Simulation summary

According to r²SCAN, near-interface regular Si–O bond, a-Al2O3 on a-SiO2 (0.4 Å into the amorphous Al2O3 from interface 1, total charge 0, reaction: among the atoms of Si-O + a free H atom, a step that breaks Al-O, Al-O and Al-O and forms Al-O and O-H) (remark: one path at one site in one model; a more direct path may be much lower; not checked against measurements) has an energy of the transition state relative to the neutral site alone and a free H atom of 1.52 eV.